Computed values

Q: What does DFT-PBEsol give for OsGa3 in P42/mnm (at 3 GPa) (remark: without LO-TO splitting)?
A: The highest Γ-point phonon frequency is 318 cm^-1.

Task: estimate the DFT-r2SCAN result for tetragonal CuCo₂Al₃ in P4/mmm, No. 123 (remark: without LO-TO splitting).
Answer: highest Γ-point phonon frequency 395 cm^-1